Simulation summary

crystal & space group & case & theory & remark & result \\
\hline
non-crystalline In-Ga oxide of metal composition In:Ga = 3:1 & - & Ga atom (bonded to 5 O at 1.86 to 1.99 Å), pristine, quenched model 4 & LAK on r²SCAN geometries & such values missed their lab check; a learned potential made the glass & C_Q(⁷¹Ga) 16.1 MHz \\
rock-salt MgO with 5 Be for Mg in 16 formula units & - & one quasi-random cell, stress-free, space group P1 & DD-PBE0 on r²SCAN+rVV10 geometries & not checked against measurements & calculated bandgap 8.0 eV \\
Pbcn HfO$_2$ (001) slab in vacuum (6 cation layers) & - & reference cell for hkl: 4.9 × 5.7 × 5.2 Å, adsorbate loading per face: 2 H$_2$O per 28 Å² & r²SCAN+rVV10 & not checked against measurements & tensile surface stress along the 4.90 Å in-plane lattice vector (compression negative) -0.08 N/m; surface stress in the in-plane direction orthogonal to the 4.90 Å edge of the surface cell (positive values tensile) 0.02 N/m; absolute value of the shear surface stress τ$_{xy}$ with x parallel to the 4.90 Å lattice vector 0.00 N/m \\
single Sc adatom on the Al-terminated (111) surface of C15-Al$_2$Sc & - & unreconstructed surface, lowest-energy termination & r²SCAN + transition-state theory with r²SCAN vibrations & this method missed its lab check on pure metals' adatoms; uses lower magnetic states in which it wasn't relaxed & log10 of the single-defect diffusivity in cm² s⁻¹ at 300 °C -17.4; common logarithm of the surface mass-transport product δD (cm³/s) in stoichiometric material at 100 °C -40.0; common logarithm of the surface mass-transport product δD (cm³/s) in stoichiometric material at 300 °C -29.1; common logarithm of the surface mass-transport product δD (cm³/s) in stoichiometric material at 400 °C -26.1 \\
metal-ferroelectric-metal stack of (111)-oriented Pca2_1 ZrO$_2$ and Pt(111) electrodes at zero bias & - & 6 cation layers, mismatch taken up by straining the fcc Pt, abrupt interfaces, no domain walls, P = 0 taken at cubic fluorite & r²SCAN+rVV10 & not checked against measurements & P$_⊥$(mid-film)/P$_⊥$(bulk) 97 % \\
TiSi$_2$ & #70 & Nb atom occupying a Ti lattice site (Nb$_{\mathrm{Ti}}$) & RPBE on r²SCAN geometries & not checked against measurements & Nb impurity formation energy, referenced to bulk Nb and bulk Ti -0.09 eV \\
amorphous InGaZnO$_4$ quenched at 3 K/ps & - & O atom (bonded to 2 In and 2 Zn; 3.31 Å from the defect) at interstitial H (charge -1; as H on metal; nearest metals Ga at 1.6 Å, In at 2.1 Å, Zn at 2.6 Å, Zn at 3.2 Å and Zn at 3.3 Å) & HSE06 on r²SCAN geometries & such values missed their lab check; a learned potential made the glass; usually not the lowest form at this charge; includes a lasting rearrangement of the glass & C_Q(¹⁷O) 3.23 MHz \\
non-crystalline In-Zn oxide of metal composition In:Zn = 1:1 & - & O atom (neighbours Zn at 2.05 Å (which has 4 O), In at 2.11 Å (4 O), Zn at 2.14 Å (5 O), Zn at 2.14 Å (5 O); 2.36 Å from the defect) at an O vacancy holding one H (charge -1; as H on metal; the missing O was bonded to 3 In and 1 Zn; nearest metals In at 1.7 Å, In at 2.3 Å, In at 2.5 Å, In at 2.5 Å and Zn at 3.5 Å) & LAK on r²SCAN geometries & such values missed their lab check; a learned potential made the glass; it may ionize in a larger cell; metals trap two of the electrons, and in HSE06 such forms are almost never as stable as charge +1 & C_Q(¹⁷O) -3.12 MHz; asymmetry parameter of the nuclear quadrupole interaction 0.75 \\
model ruthenium native oxide, disordered RuO$_2$ on Ru(0001), OH density 3.8 per nm² & - & reaction Ru(tmm)(CO)3 → Ru(CO)3* + tmm* (Ru(tmm)(CO)3 = tricarbonyl(trimethylenemethane)ruthenium), 1.57 nm² supercell & optB88-vdW//r²SCAN+rVV10 & not checked against measurements; its electronic state is in doubt; one patch of a glass that a learned potential made & energy change of reaction from isolated reactants to adsorbed products -0.41 eV \\
diamond cubic Si & - & interstitial H (H$_{\mathrm{i}}$), net spin moment: 0 μB for charge +1, 1 μB for charge 0 & r2SCAN & one charge is never the lowest (negative U); such barriers missed their lab check, and real ones can be far lower & electron capture barrier from Marcus theory (initial charge state +1) 0.11 eV; classical barrier for hole capture at charge state 0 (configuration-coordinate diagram) 2.37 eV; Marcus barrier for hole capture in charge state 0 2.48 eV \\
gas-phase dissociative ionization e⁻ + SiMe3Et → SiMe2Et⁺ + CH3 + 2 e⁻ & - & - & ωB97M-V//ωB97X-D3(BJ) & not checked against measurements & thermochemical threshold at 0 K 10.00 eV \\
amorphous Al$_2$O$_3$ with 7.2×10¹⁴ OH/cm² & - & MoO2Cl2 adsorbed on a full inhibitor layer of isopropanol (bound by iPrOH + OH* → C3H7O* + H2O; 3.6 per nm²), 1.11 nm² supercell & rev-vdW-DF2//r²SCAN+rVV10 & not checked against measurements; one patch of a glass that a learned potential made; the slab has a lower form & molecular adsorption energy, E(surface + molecule) − E(surface) − E(molecule) -0.31 eV \\
Ni adatom on a free-standing 1H-MoS$_2$ monolayer with two neighbouring V_S2 column vacancies, top and bottom S missing in each & - & relaxed adsorbed position, 77 atoms per periodic cell of the sheet & HSE06+rVV10 on r²SCAN+rVV10 geometries & - & top filled electronic level, measured from the vacuum level on the side where the atom sits -6.09 eV; bottom empty electronic level, measured from the vacuum level on the side where the atom sits -4.89 eV \\
interstitial C at the asymmetric 61.9° grain boundary (1 -5 5)/(-7 -1 1) (Σ17) in bcc Mo & - & site ranked 27 of 64 from the most stable by a learned potential, 0.71 solute atoms per nm² & PBEsol & not checked against measurements & segregation energy vs. lowest-energy bulk site in Mo (E$_{seg}$ < 0: bound) -0.93 eV \\
(0001)-oriented WZ AlN between two shorted SrVO$_3$(001) electrodes terminated by SrO planes & - & 8 cation planes thick, cubic perovskite SrVO3 strained to fit the film, single domain & r²SCAN+rVV10 & not checked against measurements & average out-of-plane polar displacement of cations relative to anions in the bulk 0.59 Å \\
a 3-atom Ir cluster on 4H-SiC(0001), with one H on each top Si atom & - & lowest form found, including any reaction with the surface & rev-vdW-DF2 & the same calculation in r2SCAN+rVV10 missed its lab check; it reacts with the surface, and a lower structure may well be missing & island binding energy per atom with respect to well-separated adatoms (> 0 if bound) 0.85 eV; per-atom energy with the bulk metal as zero 1.98 eV; average energy per atom needed to remove all atoms of the cluster from the surface to vacuum as free atoms 5.73 eV \\